## Hf2UN2 in No. 166, spin polarization neglected
r2SCAN meta-GGA results
theoretical density: 13.90 g cm⁻³
cohesion energy: 6.92 eV atom⁻¹
N(EF): 1.201 per eV per atom

## Ta3LiB6 in No. 38
GGA-PBE results
theoretical density: 10.34 g cm⁻³
decomposition energy (negative if stable): 84 meV atom⁻¹
cohesion energy: 6.92 eV atom⁻¹
N(EF): 0.52 per eV per atom

## ZnLaNa3S4 in No. 160
r2SCAN+rVV10 results
theoretical density: 3.32 g cm⁻³
cohesion energy: 3.93 eV atom⁻¹

## Na2LiGa in Fm-3m
r2SCAN meta-GGA results
theoretical density: 2.11 g cm⁻³
decomposition energy (negative if stable): 220 meV atom⁻¹
cohesion energy: 1.61 eV atom⁻¹
N(EF): 0.52 per eV per atom

## 9R-BaRuO3 in R-3m
r2SCAN meta-GGA results
theoretical density: 6.88 g cm⁻³
decomposition energy (negative if stable): -23 meV atom⁻¹
cohesion energy: 5.41 eV atom⁻¹

## LuAuS2 in R-3m
GGA-PBE results
theoretical density: 7.03 g cm⁻³
decomposition energy (negative if stable): 28 meV atom⁻¹
cohesion energy: 4.61 eV atom⁻¹

## CsIBr in No. 139
r2SCAN+rVV10 results
theoretical density: 4.00 g cm⁻³
decomposition energy (negative if stable): 30 meV atom⁻¹
cohesion energy: 2.60 eV atom⁻¹

## Ca3O5H4 in No. 164
r2SCAN+rVV10 results
theoretical density: 2.52 g cm⁻³
decomposition energy (negative if stable): 20 meV atom⁻¹
cohesion energy: 4.76 eV atom⁻¹

## TiNiZn in I4mm
r2SCAN meta-GGA results
theoretical density: 7.14 g cm⁻³
decomposition energy (negative if stable): 85 meV atom⁻¹
cohesion energy: 3.90 eV atom⁻¹
N(EF): 0.49 per eV per atom

## Sr(N3)2 in P21/m
r2SCAN meta-GGA results
theoretical density: 2.85 g cm⁻³
cohesion energy: 4.58 eV atom⁻¹
measured: Sr(N3)2 (Fddd): density = 2.73 g/cm³

## KScW2O8 in C2/c
r2SCAN meta-GGA results
theoretical density: 6.48 g cm⁻³
decomposition energy (negative if stable): -25 meV atom⁻¹

## NaH2P3O6F6 in No. 15
r2SCAN+rVV10 results
theoretical density: 2.27 g cm⁻³
cohesion energy: 4.55 eV atom⁻¹